Relaxed structures from a DFT study of these cases:
- an O vacancy with 2 N in place of 2 O beside it near the interface of amorphous Al2O3 on amorphous InGaZnO4
- an O vacancy near the interface of amorphous Al2O3 on amorphous InGaZnO4

They can include metastable forms and reference structures, such as a clean host or a free molecule. Learned potentials proposed many of the starting structures, and made any amorphous part.

A periodic cell (Al52Ga20In20N2O155Zn20, charge +5, net moment 1 μB), relaxed in r2SCAN:
269
Lattice="11 0 0 0 11 0 0 0 25.6374" pbc="T T T"
O 5.664 7.023 0.257
O 0.349 9.944 0.295
O 7.606 9.541 0.372
Ga 8.445 3.966 0.494
In 2.62 3.923 0.608
Zn 3.6 0.514 0.676
Zn 7.284 0.36 0.939
In 3.637 7.512 1.001
O 1.512 7.761 1.106
In 9.481 9.1 1.119
O 5.776 3.157 1.242
Ga 5.677 5.182 1.25
O 9.125 5.465 1.29
In 0.096 6.205 1.301
O 3.851 5.405 1.413
O 9.115 2.709 1.636
O 3.415 9.772 1.554
O 3.112 2.14 1.681
Zn 0.032 2.91 1.696
O 0.448 1.006 1.782
Zn 1.542 9.66 1.892
O 1.014 4.452 2.234
O 5.868 0.259 2.388
O 8.807 10.713 2.441
O 9.694 7.656 2.648
Ga 5.778 2.077 2.659
O 6.423 5.556 2.938
O 4.404 7.691 3.018
Ga 10.404 0.331 3.121
Zn 8.545 5.934 3.126
Ga 2.856 2.005 3.477
O 0.45 9.774 3.528
In 4.343 9.861 3.461
Zn 8.843 2.894 3.553
O 1.041 6.72 3.676
O 7.177 2.076 3.866
O 4.594 2.691 3.962
Ga 1.379 4.869 4.024
Zn 5.006 4.697 4.079
Zn 2.906 7.123 4.133
Ga 10.797 8.055 4.072
O 2.98 0.329 4.153
In 7.381 10.91 4.183
O 9.406 4.527 4.334
O 1.681 3 4.426
In 6.049 7.313 4.371
O 10.114 1.492 4.51
O 6.046 9.366 4.523
O 3.225 5.227 4.637
O 7.971 6.865 5.021
O 2.979 8.784 5.088
Zn 1.687 10.216 5.061
O 8.805 10.03 5.459
Ga 5.685 2.403 5.567
O 6.178 4.2 5.616
Zn 0.095 2.969 5.651
O 0.853 4.894 5.915
O 10.707 8.168 5.887
O 6.525 0.859 5.968
In 8.288 4.941 6.011
O 5.13 6.797 6.22
In 2.769 4.044 6.431
In 9.751 0.555 6.47
In 8.653 8.239 6.631
O 4.105 2.357 6.666
O 0.805 10.745 6.719
Zn 0.277 6.483 6.762
In 3.826 8.229 6.923
O 9.683 2.643 7.041
Zn 2.677 0.889 7.125
O 1.465 2.512 7.194
O 4.088 10.336 7.345
Zn 5.685 5.335 7.415
O 9.408 6.286 7.388
O 1.727 7.604 7.599
In 6.253 10.804 7.697
O 7.019 8.823 7.841
Ga 0.7 9.188 7.758
O 7.425 4.447 7.867
O 8.368 0.409 8.091
O 3.979 4.536 8.164
In 8.03 2.528 8.51
Ga 4.321 2.624 8.604
O 10.033 9.001 8.63
O 6.011 1.856 8.674
In 0.188 2.994 8.773
Zn 8.666 5.479 9.018
O 4.164 8.214 9.039
O 3.23 1.097 9.12
Ga 3.755 10.102 9.245
O 1.824 9.684 9.252
O 5.9 5.988 9.515
O 10.817 1.13 9.65
Zn 2.097 7.598 9.569
In 6.255 8.094 9.63
O 9.421 3.766 9.676
O 5.559 10.375 9.908
In 9.255 10.839 9.906
Zn 1.531 0.443 10.016
O 1.63 3.843 10.013
Ga 4.324 5.19 10.061
O 8.213 6.993 10.216
Ga 9.861 7.859 10.172
O 4.405 3.336 10.428
O 0.35 6.859 10.365
Zn 6.035 1.342 10.591
O 7.982 1.437 10.558
O 3.007 6.351 10.748
Ga 2.761 2.902 11.225
O 9.552 9.329 11.311
Zn 7.027 5.702 11.364
In 1.059 5.233 11.536
O 3.272 9.327 11.502
O 2.099 1.263 11.659
In 9.164 2.713 11.652
Ga 4.15 7.397 11.902
O 5.766 8.465 11.939
O 5.184 5.804 12.044
Zn 4.914 10.336 12
O 5.141 1.224 12.287
O 10.944 3.433 12.29
O 7.988 4.368 12.304
O 2.639 4.088 12.621
O 10.015 0.83 12.753
Ga 0.814 1.203 12.932
Ga 2.093 9.101 12.894
Ga 9.727 9.138 13.132
Zn 4.273 4.669 13.34
O 0.432 8.276 13.278
O 3.157 7.624 13.437
O 0.384 5.566 13.536
O 8.265 7.861 13.467
Ga 6.525 8.568 13.663
Ga 5.907 1.865 13.795
O 7.742 2.127 13.813
O 1.566 10.635 13.77
Al 0.079 3.893 14.028
Al 7.746 3.978 14.005
O 6.393 10.338 14.084
O 5.834 3.763 14.272
O 0.795 2.266 14.401
Al 0.593 6.965 14.51
In 9.288 1.024 14.789
O 9.564 9.953 14.765
O 9.408 3.766 14.864
O 7.464 5.519 14.928
Al 8.46 6.959 15
O 5.586 7.78 15.082
O 4.104 5.61 15.178
Al 3.669 7.428 15.181
O 3.218 9.289 15.438
O 5.269 1.343 15.492
O 10.15 7.221 15.499
Al 1.799 10.352 15.482
O 1.954 6.706 15.569
Al 5.792 5.149 15.666
Al 6.275 10.887 15.735
O 2.982 3.272 15.777
O 0.656 4.19 15.94
Al 2.452 4.991 15.974
Al 1.414 2.373 16.084
O 8.058 8.234 16.207
Al 9.8 8.897 16.223
O 7.824 0.474 16.35
O 2.152 0.79 16.38
O 0.504 9.534 16.405
Al 4.42 2.574 16.485
Al 10.009 3.538 16.533
O 10.467 1.813 16.58
Al 6.406 7.936 16.814
O 5.313 3.986 17.037
Al 3.919 9.321 17.044
O 5.643 9.74 16.982
O 6.272 6.197 17.085
O 3.929 7.586 17.216
O 7.936 3.063 17.393
O 2.45 5.2 17.764
Al 7.83 1.305 17.884
O 4.083 1.77 17.99
O 1.508 2.509 18.06
Al 0.983 9.496 18.122
O 2.747 10.017 18.057
Al 2.531 0.854 18.247
O 10.351 3.667 18.309
Al 5.931 5.055 18.35
Al 2.705 6.869 18.274
N 7.465 3.889 18.439
O 1.228 7.795 18.516
O 10.064 9.025 18.493
Al 10.844 1.794 18.589
O 6.834 8.25 18.556
O 6.377 0.641 18.675
Al 1.293 4.23 18.725
O 9.253 0.908 18.822
O 0.769 0.152 18.854
Al 6.385 9.885 19.017
O 8.943 6.481 19.223
Al 10.635 7.306 19.28
O 0.266 5.597 19.385
Al 4.913 1.438 19.496
O 8.093 3.72 19.545
Al 9.612 4.81 19.516
Al 9.407 10.316 19.596
Al 7.42 7.143 19.8
O 3.457 6.718 19.875
O 4.888 9.436 19.855
N 5.976 5.964 20
O 3.364 0.649 20.055
O 7.797 10.028 20.186
O 2.089 4.093 20.347
O 0.44 1.972 20.424
Al 4.942 7.706 20.475
Al 0.862 0.204 20.731
O 5.812 2.303 20.655
O 1.845 9.594 20.822
Al 2.878 5.51 21.048
O 10.737 7.524 21.041
Al 3.582 10.056 20.995
O 10.27 10.462 21.093
O 9.728 4.615 21.215
O 6.792 7.995 21.3
Al 1.366 2.967 21.533
Al 5.796 5.404 21.753
Al 1.236 8.195 21.759
O 3.924 8.353 21.84
O 4.197 4.619 21.871
Al 10.996 5.77 21.868
Al 7.568 9.512 21.893
Al 6.735 1.825 22.025
O 1.725 6.452 22.001
O 6.708 0.019 22.521
O 0.982 0.44 22.501
O 8.337 2.433 22.506
O 2.72 2.373 22.559
O 0.637 4.079 22.692
Al 8.825 4.308 22.69
O 7.196 4.992 22.729
O 3.88 10.861 22.65
Al 10.491 10.341 22.922
O 8.97 9.19 22.978
Al 4.117 3.302 23.054
O 9.82 6.006 23.202
O 5.245 6.471 23.206
Al 2.485 0.761 23.277
O 5.68 2.492 23.269
O 0.608 8.888 23.3
Al 4.244 7.928 23.505
Al 5.329 10.819 23.685
Al 9.349 7.584 23.815
Al 8.867 1.881 24.121
O 5.475 9.109 24.134
Al 6.62 5.944 24.203
O 10.064 0.591 24.272
O 9.433 3.654 24.393
Al 0.261 4.006 24.4
O 7.706 7.297 24.374
O 2.882 8.024 24.606
O 4.103 3.507 24.794
O 2.19 0.477 24.94
Al 1.089 8.434 25.029
Al 5.724 2.531 25.136
O 5.165 0.765 25.161
O 7.524 1.861 25.255
O 1.107 5.216 25.305
O 10.334 7.723 25.29
Al 6.624 8.368 25.261
O 0.69 2.604 25.382
O 6.84 4.668 25.394
Al 0.537 0.763 25.571

A periodic cell (Al52Ga20In20N2O155Zn20, charge +6), relaxed in HSE06:
269
Lattice="11 0 0 0 11 0 0 0 25.6374" pbc="T T T"
O 5.624 7.014 0.228
O 0.301 9.899 0.249
O 7.603 9.497 0.348
Ga 8.427 3.945 0.469
In 2.609 3.911 0.612
Zn 3.557 0.501 0.659
Zn 7.272 0.315 0.924
In 3.602 7.503 1.005
O 1.475 7.729 1.078
In 9.462 9.05 1.099
O 5.761 3.148 1.217
Ga 5.66 5.189 1.209
O 9.122 5.438 1.253
In 0.085 6.162 1.279
O 3.836 5.397 1.381
O 3.375 9.759 1.549
O 9.089 2.702 1.623
O 3.07 2.129 1.676
Zn 0.015 2.863 1.675
O 0.408 0.948 1.752
Zn 1.499 9.643 1.852
O 0.993 4.418 2.224
O 5.84 0.248 2.345
O 8.787 10.661 2.433
Ga 5.764 2.054 2.624
O 9.698 7.616 2.613
O 6.405 5.569 2.894
O 4.388 7.689 2.995
Ga 10.377 0.291 3.108
Zn 8.528 5.901 3.089
In 4.316 9.856 3.438
Ga 2.848 1.985 3.475
Zn 8.823 2.863 3.547
O 0.432 9.745 3.505
O 1.061 6.702 3.647
O 7.153 2.035 3.841
O 4.591 2.665 3.936
Zn 5.007 4.671 4.024
Ga 1.384 4.863 4.003
Ga 10.801 8.015 4.032
Zn 2.919 7.106 4.144
O 2.965 0.315 4.153
In 7.371 10.894 4.174
O 9.379 4.509 4.312
In 6.051 7.325 4.318
O 1.689 2.998 4.427
O 10.112 1.468 4.487
O 6.034 9.366 4.456
O 3.235 5.203 4.615
O 7.951 6.867 5.001
Zn 1.661 10.177 5.042
O 2.982 8.773 5.082
Ga 5.704 2.384 5.523
O 6.21 4.177 5.544
O 8.779 10.043 5.473
Zn 0.098 2.975 5.643
O 10.689 8.153 5.833
O 0.864 4.912 5.897
O 6.543 0.856 5.967
In 8.334 4.975 5.998
O 5.128 6.834 6.16
In 2.761 4.026 6.387
In 9.757 0.553 6.455
In 8.658 8.233 6.589
O 4.139 2.388 6.656
O 0.808 10.746 6.71
Zn 0.311 6.523 6.756
In 3.846 8.26 6.902
O 9.705 2.637 7.027
Zn 2.703 0.91 7.105
O 1.482 2.531 7.196
Zn 5.688 5.287 7.203
O 4.14 10.363 7.302
O 9.422 6.31 7.368
O 1.74 7.656 7.626
In 6.326 10.809 7.697
O 7.411 4.497 7.826
Ga 0.748 9.242 7.815
O 7.071 8.83 7.858
O 8.417 0.438 8.101
O 4.025 4.593 8.066
In 8.062 2.564 8.48
Ga 4.382 2.623 8.577
O 6.073 1.881 8.678
O 10.101 9.061 8.691
In 0.219 3.024 8.774
Zn 8.636 5.533 9.005
O 4.213 8.251 8.997
O 3.277 1.129 9.094
Ga 3.819 10.154 9.179
O 1.906 9.756 9.252
O 9.427 3.795 9.617
Zn 2.191 7.696 9.621
In 6.291 8.109 9.644
O 10.872 1.187 9.699
O 5.928 6.023 9.727
Ga 4.283 5.23 9.857
O 5.589 10.411 9.875
In 9.325 10.872 9.907
Zn 1.595 0.494 10.042
O 1.665 3.928 9.972
O 8.282 7.032 10.226
Ga 9.915 7.906 10.209
O 4.411 3.412 10.35
O 0.455 6.981 10.449
Zn 6.13 1.336 10.598
O 8.063 1.454 10.568
O 3.145 6.39 10.766
Ga 2.788 2.974 11.181
O 9.605 9.382 11.358
In 1.157 5.327 11.537
Zn 7.005 5.711 11.457
O 3.265 9.342 11.538
In 9.236 2.774 11.603
O 2.137 1.346 11.673
O 5.792 8.583 11.936
Ga 4.234 7.416 11.982
Zn 4.887 10.388 11.978
O 10.956 3.622 12.204
O 5.226 1.254 12.3
O 7.994 4.326 12.322
O 5.378 6.038 12.454
O 2.717 4.16 12.562
O 10.084 1.022 12.833
Ga 2.107 9.121 12.929
Ga 0.9 1.242 12.99
Ga 9.733 9.079 13.163
Zn 4.327 4.71 13.331
O 0.461 8.308 13.359
O 3.157 7.652 13.476
O 8.275 7.845 13.499
O 0.568 5.614 13.598
Ga 6.536 8.582 13.664
Ga 5.926 1.879 13.846
O 1.605 10.677 13.814
Al 0.116 3.964 13.926
O 7.751 2.152 13.978
Al 7.781 3.983 14.028
O 6.448 10.347 14.135
O 5.85 3.77 14.313
O 0.948 2.445 14.352
Al 0.667 7.002 14.589
In 9.284 1.013 14.817
O 9.506 3.861 14.848
O 9.563 9.961 14.764
O 7.506 5.5 14.978
Al 8.478 6.953 15.035
O 5.611 7.806 15.107
O 4.127 5.647 15.202
Al 3.712 7.457 15.192
O 5.274 1.347 15.543
O 10.174 7.227 15.517
O 3.244 9.31 15.473
Al 1.825 10.372 15.526
Al 5.811 5.164 15.658
O 2.01 6.757 15.684
O 3.028 3.297 15.813
Al 6.29 10.893 15.765
Al 2.544 5.029 16.005
Al 1.462 2.427 16.06
O 0.766 4.256 16.102
O 8.083 8.232 16.235
Al 9.815 8.901 16.212
O 7.812 0.5 16.426
O 2.152 0.835 16.406
O 0.511 9.55 16.414
O 10.527 1.831 16.484
Al 4.441 2.586 16.529
Al 10.17 3.588 16.463
Al 6.415 7.946 16.819
O 5.669 9.745 17.006
O 5.256 4.054 17.052
O 6.322 6.196 17.098
Al 3.953 9.344 17.066
O 4.022 7.621 17.281
O 2.697 5.218 17.812
O 7.287 2.869 17.875
Al 7.759 1.133 18.026
O 4.042 1.81 18.049
O 2.744 10.028 18.043
O 1.413 2.584 18.085
Al 0.992 9.482 18.129
O 9.824 3.491 18.201
Al 2.495 0.852 18.255
Al 2.762 6.918 18.283
Al 5.722 5.175 18.351
O 1.255 7.777 18.494
O 10.084 8.964 18.481
Al 10.772 1.804 18.568
O 6.83 8.218 18.569
N 7.142 3.76 18.735
Al 1.489 4.279 18.674
O 0.761 0.162 18.827
O 6.293 0.531 18.782
O 9.252 0.813 18.824
O 0.189 5.473 18.934
Al 6.349 9.802 19.091
O 8.905 6.433 19.236
Al 10.647 7.226 19.166
Al 9.613 4.783 19.407
Al 4.849 1.379 19.543
Al 9.419 10.222 19.598
O 7.807 3.705 19.74
Al 7.387 7.115 19.815
O 3.402 6.739 19.936
O 4.838 9.393 19.895
N 5.892 5.993 20.016
O 3.291 0.619 20.071
O 7.808 9.969 20.198
O 0.394 1.959 20.409
O 1.991 4.176 20.383
Al 4.907 7.693 20.546
Al 0.854 0.189 20.704
O 5.761 2.254 20.678
O 1.815 9.551 20.786
O 10.831 7.351 20.926
Al 3.532 10.025 21.017
O 9.77 4.577 21.11
Al 2.864 5.526 21.113
O 10.286 10.397 21.073
O 6.755 7.983 21.308
Al 1.3 2.96 21.52
Al 1.24 8.14 21.728
Al 5.76 5.375 21.751
O 4.172 4.582 21.866
Al -0.001 5.72 21.909
O 3.865 8.338 21.887
Al 7.547 9.487 21.907
Al 6.699 1.795 22.043
O 1.718 6.411 22.099
O 0.971 0.407 22.471
O 2.669 2.372 22.537
O 8.313 2.415 22.469
O 6.684 10.994 22.521
Al 8.829 4.282 22.621
O 3.854 10.861 22.639
O 0.563 4.041 22.7
O 7.191 4.973 22.673
O 8.964 9.149 22.947
Al 10.489 10.302 22.899
Al 4.081 3.27 23.055
O 9.748 5.98 23.132
O 5.226 6.441 23.187
Al 2.453 0.755 23.264
O 5.653 2.486 23.268
O 0.582 8.83 23.255
Al 4.223 7.895 23.536
Al 5.296 10.794 23.679
Al 9.323 7.555 23.794
Al 8.842 1.859 24.092
O 5.456 9.088 24.122
O 10.034 0.561 24.221
Al 6.622 5.914 24.162
O 7.68 7.278 24.344
O 9.397 3.632 24.358
Al 0.223 3.942 24.412
O 2.86 7.998 24.617
O 4.061 3.466 24.788
O 2.15 0.449 24.917
Al 1.058 8.391 25.004
O 5.125 0.746 25.139
Al 5.697 2.5 25.128
O 7.5 1.823 25.224
Al 6.603 8.34 25.244
O 1.081 5.15 25.296
O 10.314 7.675 25.252
O 0.631 2.543 25.367
O 6.825 4.66 25.368
Al 0.493 0.718 25.544

A periodic cell (Al52Ga20In20N2O155Zn20, charge +5, net moment 1 μB), relaxed in HSE06:
269
Lattice="11 0 0 0 11 0 0 0 25.6374" pbc="T T T"
O 5.641 7.045 0.265
O 0.32 9.924 0.265
O 7.603 9.519 0.352
Ga 8.443 3.965 0.475
In 2.623 3.924 0.608
Zn 3.575 0.521 0.659
Zn 7.245 0.331 0.912
In 3.619 7.521 0.996
O 1.494 7.749 1.085
In 9.466 9.08 1.101
O 5.762 3.164 1.22
Ga 5.668 5.208 1.222
O 9.132 5.458 1.268
In 0.095 6.184 1.288
O 3.842 5.415 1.377
O 9.109 2.725 1.632
O 3.389 9.779 1.552
O 3.083 2.144 1.683
Zn 0.034 2.886 1.678
O 0.42 0.971 1.759
Zn 1.512 9.664 1.861
O 1.005 4.44 2.236
O 5.845 0.275 2.363
O 8.793 10.681 2.441
Ga 5.776 2.086 2.639
O 9.695 7.643 2.616
O 6.396 5.578 2.917
O 4.378 7.702 3.009
Ga 10.383 0.314 3.111
Zn 8.523 5.927 3.094
In 4.318 9.871 3.444
Ga 2.856 2.002 3.483
O 0.439 9.763 3.513
Zn 8.841 2.882 3.554
O 1.045 6.708 3.663
O 7.166 2.064 3.85
O 4.596 2.684 3.949
Ga 1.386 4.863 4.023
Ga 10.795 8.037 4.035
Zn 5.001 4.692 4.066
Zn 2.9 7.12 4.139
O 2.968 0.327 4.159
In 7.367 10.918 4.173
O 9.354 4.537 4.327
In 6.023 7.336 4.35
O 1.681 3 4.427
O 10.114 1.478 4.5
O 6.031 9.383 4.466
O 3.224 5.22 4.643
O 7.931 6.889 5.001
O 2.975 8.782 5.091
Zn 1.664 10.194 5.053
O 8.768 10.053 5.472
Ga 5.688 2.411 5.556
O 6.172 4.208 5.599
Zn 0.117 2.963 5.672
O 10.668 8.16 5.835
O 0.862 4.906 5.915
O 6.535 0.876 5.968
In 8.257 4.984 5.985
O 5.123 6.827 6.203
In 2.774 4.062 6.446
In 9.75 0.546 6.466
In 8.639 8.243 6.585
O 4.122 2.383 6.666
Zn 0.269 6.514 6.74
O 0.798 10.741 6.72
In 3.826 8.252 6.913
Zn 2.711 0.919 7.115
O 9.725 2.602 7.059
O 1.49 2.534 7.21
O 4.13 10.354 7.32
Zn 5.679 5.351 7.403
O 9.386 6.316 7.361
O 1.711 7.648 7.605
In 6.297 10.821 7.693
O 7.44 4.441 7.832
O 7.051 8.844 7.842
Ga 0.724 9.237 7.82
O 8.393 0.419 8.112
O 3.993 4.544 8.161
In 8.057 2.536 8.502
Ga 4.354 2.643 8.606
O 6.043 1.868 8.686
O 10.071 9.039 8.69
In 0.204 2.982 8.788
Zn 8.664 5.491 8.989
O 4.181 8.245 9.011
O 3.265 1.11 9.109
Ga 3.796 10.136 9.199
O 1.881 9.72 9.268
O 5.92 6.016 9.481
Zn 2.126 7.622 9.575
In 6.258 8.1 9.602
O 10.857 1.132 9.68
O 9.426 3.77 9.654
O 5.576 10.376 9.904
In 9.293 10.855 9.925
Zn 1.582 0.469 10.048
O 1.62 3.865 10.017
Ga 4.37 5.212 10.081
O 8.24 6.995 10.226
Ga 9.878 7.882 10.206
O 4.409 3.356 10.421
O 0.378 6.901 10.408
Zn 6.088 1.337 10.6
O 8.034 1.448 10.574
O 3.047 6.378 10.739
Ga 2.762 2.944 11.22
Zn 7.081 5.754 11.418
O 9.563 9.347 11.354
In 1.087 5.271 11.547
O 3.278 9.307 11.553
O 2.119 1.306 11.684
In 9.196 2.746 11.651
Ga 4.162 7.417 11.919
O 5.211 5.819 12.017
O 5.783 8.473 11.96
Zn 4.916 10.338 11.993
O 5.205 1.214 12.301
O 10.939 3.524 12.275
O 7.992 4.355 12.328
O 2.672 4.142 12.593
O 10.046 0.923 12.811
Ga 2.112 9.086 12.947
Ga 0.853 1.208 12.975
Ga 9.732 9.085 13.167
Zn 4.307 4.69 13.336
O 0.451 8.277 13.333
O 3.172 7.602 13.464
O 8.265 7.835 13.494
O 0.454 5.59 13.569
Ga 6.534 8.577 13.687
Ga 5.923 1.869 13.824
O 1.581 10.638 13.795
O 7.751 2.139 13.895
Al 0.103 3.925 14.009
Al 7.766 3.978 14.032
O 6.421 10.337 14.121
O 5.841 3.767 14.28
O 0.888 2.348 14.376
Al 0.617 6.97 14.566
In 9.269 0.999 14.816
O 9.558 9.939 14.775
O 9.449 3.82 14.877
O 7.468 5.512 14.95
Al 8.462 6.948 15.036
O 5.595 7.781 15.098
O 4.121 5.614 15.181
Al 3.687 7.424 15.202
O 3.224 9.285 15.445
O 5.277 1.341 15.513
O 10.153 7.218 15.526
Al 1.808 10.351 15.506
O 1.979 6.711 15.622
Al 5.798 5.143 15.683
O 3.013 3.275 15.791
Al 6.28 10.886 15.763
O 0.706 4.204 15.988
Al 2.497 4.992 15.994
Al 1.45 2.385 16.072
O 8.06 8.226 16.229
Al 9.8 8.893 16.244
O 7.82 0.464 16.392
O 2.159 0.798 16.382
O 0.507 9.532 16.406
O 10.48 1.803 16.52
Al 4.437 2.573 16.508
Al 10.095 3.539 16.505
Al 6.401 7.929 16.826
O 5.29 4.006 17.046
Al 3.925 9.319 17.05
O 5.643 9.735 16.994
O 6.283 6.191 17.097
O 3.946 7.589 17.232
O 7.766 3.015 17.524
O 2.513 5.19 17.783
Al 7.799 1.272 17.935
O 4.075 1.772 18.009
O 2.744 10.022 18.042
O 1.491 2.511 18.057
Al 0.988 9.49 18.12
Al 2.523 0.852 18.247
O 10.267 3.59 18.291
Al 2.706 6.871 18.272
Al 5.903 5.064 18.363
N 7.369 3.851 18.518
O 1.237 7.802 18.522
O 10.06 9.005 18.464
Al 10.829 1.786 18.591
O 6.815 8.237 18.566
O 6.351 0.604 18.718
Al 1.296 4.238 18.68
O 0.766 0.144 18.846
O 9.256 0.875 18.814
Al 6.371 9.858 19.042
O 0.205 5.582 19.172
Al 10.626 7.283 19.243
O 8.916 6.485 19.259
Al 4.894 1.414 19.511
Al 9.584 4.798 19.482
O 8.052 3.759 19.599
Al 9.412 10.287 19.583
Al 7.394 7.138 19.816
O 3.429 6.723 19.887
O 4.869 9.419 19.869
N 5.936 5.978 20.008
O 3.342 0.631 20.055
O 7.805 10.001 20.184
O 2.008 4.134 20.347
O 0.436 1.949 20.422
Al 4.922 7.695 20.487
Al 0.862 0.187 20.721
O 5.78 2.282 20.671
O 1.84 9.578 20.814
Al 2.863 5.508 21.048
O 10.776 7.459 21.006
Al 3.567 10.043 20.998
O 10.277 10.427 21.075
O 9.79 4.601 21.184
O 6.77 7.997 21.307
Al 1.333 2.97 21.523
Al 5.775 5.384 21.742
Al 1.242 8.171 21.742
O 4.175 4.601 21.86
Al 0.005 5.756 21.903
O 3.902 8.338 21.852
Al 7.559 9.505 21.888
Al 6.721 1.82 22.026
O 1.728 6.432 22.03
O 6.699 0.013 22.516
O 0.971 0.412 22.491
O 2.696 2.363 22.536
O 8.328 2.427 22.489
Al 8.835 4.293 22.643
O 3.867 10.858 22.643
O 0.628 4.064 22.711
O 7.201 4.981 22.688
Al 10.487 10.319 22.904
Al 4.096 3.283 23.043
O 8.964 9.175 22.959
O 9.79 5.996 23.183
O 5.241 6.446 23.203
Al 2.466 0.753 23.263
O 5.67 2.496 23.266
O 0.593 8.856 23.279
Al 4.238 7.907 23.509
Al 5.315 10.807 23.671
Al 9.34 7.577 23.8
Al 8.852 1.873 24.105
O 5.466 9.099 24.118
O 10.043 0.577 24.243
Al 6.643 5.924 24.159
O 9.417 3.644 24.373
Al 0.244 3.972 24.408
O 7.696 7.291 24.357
O 2.875 8.012 24.605
O 4.073 3.474 24.782
O 2.168 0.468 24.924
Al 1.072 8.415 25.013
O 5.152 0.752 25.144
Al 5.707 2.517 25.125
O 7.511 1.852 25.239
Al 6.612 8.355 25.243
O 1.094 5.174 25.312
O 10.322 7.706 25.271
O 0.655 2.57 25.373
O 6.839 4.685 25.385
Al 0.51 0.742 25.548
